Simulation summary

| compound | functional | Lu-N distance to the leaving ligand in the reactant [Å] | total Wiberg-Mayer bond order to the leaving ligand | relaxed force constant of the bond that breaks [N/m] | Bader charge on the leaving ligand in the reactant [e] | electronic dissociation energy to unrelaxed fragments [kJ/mol] |
|---|---|---|---|---|---|---|
| the gas-phase reaction Lu(NEt2)3 → Lu(NEt2)2 + NEt2 | PBE0-D3(BJ) | 2.134 | 0.83 | 215 | -0.69 | 361 |